* orthorhombic magnesium iron phosphide (MgFeP) [No. 62]: r2SCAN + spin-orbit coupling magnetocrystalline anisotropy energy per unit volume 0.30 MJ/m³, E_MCA 0.080 meV per magnetic atom
* VCo4Pt [P6/mmm]: r2SCAN + spin-orbit coupling magnetocrystalline anisotropy energy per unit volume -3.17 MJ/m³, E_MCA -0.29 meV per magnetic atom